W (space group Pm-3n), He trapped at a vacancy, the lowest of the inequivalent W sites, He next to 14 W by r2SCAN => QTAIM atomic charge q(He) -0.11 e, V_Bader(He) 5.0 Å3
borosilicate glass (BSG) with 4 B atoms per 15 Si atoms (Si30B8O72 cell), one He atom, at one cell's bottleneck, in a ring of 8 Si, 2 B and 10 O atoms, centred 2.48 Å from the nearest atom of the undisturbed glass, closest contact He to O 2.55 Å, at the transition state by r²SCAN+rVV10 (remark: the glass is a bond-switching model) => Bader topological charge of He -0.01 e, displacement of the most displaced atom of the amorphous host 0.08 angstrom, strain energy of the glass network 0.01 eV
excess helium atom in a-Ti37Al27C36, in one cell, at the most stable site, with nearby atoms Ti 1.87, Al 2.41, Al 2.48 Å away by r2SCAN (remark: a learned potential made the glass) => atoms-in-molecules (AIM) net charge on the He atom -0.12 e, approximate partial volume of He 5.5 Å3, largest displacement magnitude among host atoms (on Al) 0.45 angstrom
tungsten mononitride (space group Pm-3m), one He atom captured by the W monovacancy, He next to 4 N by r2SCAN => QTAIM atomic charge q(He) -0.08 e, V_Bader(He) 5.0 Å3